{"compound": "Nb-Cr-Ni compound Nb6Cr5Ni", "space_group": "Immm, #71", "system": "-1.2% uniaxial deformation along [001]", "method": "GGA-PBEsol", "N(E) within ~0.4 eV of E_F [states/eV per atom]": 0.942, "E(ε) − E(0) [meV per atom]": 0.870, "uniaxial stress (tension positive) [GPa]": -1.833}